Q: What does binary-encounter-Bethe (BEB) theory on G0W0 levels//ωB97X-D3(BJ) give for gaseous SeEt2 (name: diethylselenium) (remark: not checked against measurements)?
A: The σ_ion (total, electron impact, 10 eV) is 0.539 Å², the σ_ion (total, electron impact, 12 eV) is 1.35 Å², the σ_ion (total, electron impact, 15 eV) is 3.23 Å², the σ_ion (total, electron impact, 20 eV) is 7.13 Å², the σ_ion (total, electron impact, 30 eV) is 12.5 Å² and the σ_ion (total, electron impact, 50 eV) is 16.5 Å².

Q: What does r2SCAN on HSE06 geometries give for the sodium-carbon pair (Na_i–C_Si) in α-quartz SiO2 [P3_221] (charge 0, spin 1/2, about C1 symmetry, nucleus: Si with 4 O at 1.60 to 1.65 Å, 2.69 Å from the atom with the most spin) (remark: the isotropic part lacks core polarization)?
A: The A_iso(²⁹Si) is -16.2 MHz and the ²⁹Si anisotropic hyperfine parameter b (with A∥ = a + 2b) is -1.85 MHz.

Task: estimate the GGA-PBEsol result for a 4-atom Nb cluster on bare monoclinic HfO2(-111) (unreacted with the surface) (remark: the same calculation in r2SCAN+rVV10 missed its lab check).
Answer: heaped or upright minus flat-lying energy difference 0.42 eV

Task: estimate the r²SCAN result for an O atom (bonded to 3 Ga and 1 Zn; to 2 Ga and 1 Zn without the defect; 3.48 Å from the defect) at an O vacancy holding one H (charge -1; as H on metal; the missing O was bonded to 3 Ga; nearest metals Ga at 1.7 Å, Ga at 1.8 Å, Ga at 2.2 Å, Zn at 2.9 Å and Ga at 3.1 Å) in a-GaZnO (Ga:Zn = 2:1) (remark: not checked against measurements; a learned potential made the glass; metals trap two of the electrons; without the cell's charged background, about 0.2 eV higher per unit of positive charge; with the core hole its sign may differ).
Answer: O 1s BE shift (initial state only) vs. mean O BE of the defect-free film 0.34 eV and initial-state chemical shift of the O 1s XPS binding energy from the same atom's defect-free value -0.11 eV

Q: What does rev-vdW-DF2 give for the dissociation of SiH2Cl2* into SiH2Cl* and Cl* on the Si-terminated NbSi2(10-12) surface precovered with 13.7 Si atoms/nm² (1.53 nm² of surface per periodic cell) (remark: the layer has a lower arrangement that the search missed)?
A: The dTS(Si-Cl), breaking bond is 2.39 Å, the imaginary frequency of the transition state (magnitude, rigid slab) is 170 cm^-1, the net adsorbate charge at the transition state from Bader analysis is -0.20 e and the zero-point vibrational energy correction to the forward reaction barrier is -0.03 eV.

Task: estimate the rev-vdW-DF2 result for Al(C2H5)3* on Al-terminated Al3Ta(110) precovered with 17.2 Al*/nm² (1.4 nm² of surface per periodic cell).
Answer: nearest-neighbour distance from adsorbate Al to surface Al 2.87 Å, d_max(Al-C) within the adsorbate 2.02 Å and r(C–C) within the adsorbate 1.53 Å

Task: estimate the r²SCAN result for a Ga atom (bonded to 4 O; 3.74 Å from the defect) at an O vacancy (charge 0; the missing O was bonded to 1 Ga and 3 Zn; nearest metals Ga at 1.4 Å, Zn at 1.7 Å, Zn at 1.7 Å, Zn at 2.3 Å and Zn at 3.3 Å) in amorphous multicomponent oxide with In, Ga and Zn cations in a mole ratio of 1:1:2 (remark: such values missed their lab check; a learned potential made the glass).
Answer: ⁷¹Ga quadrupolar coupling constant C_Q 22.1 MHz and quadrupolar asymmetry 0.58

Q: What does r2SCAN-D4//ωB97X-D3(BJ) give for the gas-phase ligand exchange Cu(P(CH3)3)Cp + AlCl3 → Cu(P(CH3)3)Cl + AlCpCl2 (remark: not checked against measurements)?
A: The molar reaction enthalpy ΔrH at T = 298 K is 9.3 kJ/mol.